DFT results

monoclinic barium silver cobalt fluoride Ba2AgCo3F12 (C2/m)
functional: r2SCAN+U shifted to the HSE06 gap
static index of refraction (electronic only): 1.60
high-frequency dielectric constant: 2.57
RI at 589 nm: 1.64
long-wavelength birefringence: 0.054
birefringence (λ = 589 nm): 0.081
E_onset (direct absorption, α = 1/μm): 2.56 eV

orthorhombic lithium chromium fluoride Li5CrF8 (Cmmm)
functional: r2SCAN+U shifted to the HSE06 gap
static index of refraction (electronic only): 1.43
high-frequency dielectric constant: 2.04
RI at 589 nm: 1.44
long-wavelength birefringence: 0.020
birefringence (λ = 589 nm): 0.020
ν_d: 86

monoclinic BrRhTe2 (C2/m)
functional: r2SCAN+rVV10 shifted to the HSE06 gap
static index of refraction (electronic only): 3.62
high-frequency dielectric constant: 13.1
RI at 589 nm: 4.56
long-wavelength birefringence: 0.670
birefringence (λ = 589 nm): 2.175
E_onset (direct absorption, α = 1/μm): 1.27 eV

orthorhombic sodium copper sulfide NaCuS2 (Pnnm)
functional: r2SCAN shifted to the HSE06 gap
static index of refraction (electronic only): 2.93
high-frequency dielectric constant: 8.56
long-wavelength birefringence: 1.295
birefringence (λ = 589 nm): 6.769
E_onset (direct absorption, α = 1/μm): 2.01 eV
calculated excess of the optical onset over the energy gap: 0.61 eV

triclinic C24H20I2N4O10 (P-1)
functional: r2SCAN+rVV10 shifted to the HSE06 gap
static index of refraction (electronic only): 1.88
high-frequency dielectric constant: 3.53
RI at 589 nm: 2.04
long-wavelength birefringence: 0.483
birefringence (λ = 589 nm): 0.504
E_onset (direct absorption, α = 1/μm): 2.22 eV

tetragonal lithium silver indium sulfide LiAgIn2S4 (I-4)
functional: r2SCAN shifted to the HSE06 gap
static index of refraction (electronic only): 2.29
high-frequency dielectric constant: 5.27
RI at 589 nm: 2.47
long-wavelength birefringence: 0.010
birefringence (λ = 589 nm): 0.011
E_onset (direct absorption, α = 1/μm): 2.39 eV

monoclinic C7H8BrNO2S (P21/c)
functional: r2SCAN+rVV10 shifted to the HSE06 gap
static index of refraction (electronic only): 1.76
high-frequency dielectric constant: 3.09
RI at 589 nm: 1.80
long-wavelength birefringence: 0.250
birefringence (λ = 589 nm): 0.279
ν_d: 27

Ca2Cu3O5 (Immm)
functional: r2SCAN shifted to the HSE06 gap
static index of refraction (electronic only): 2.44
high-frequency dielectric constant: 5.94
RI at 589 nm: 2.66
long-wavelength birefringence: 0.777
birefringence (λ = 589 nm): 1.036
ν_d: 7.2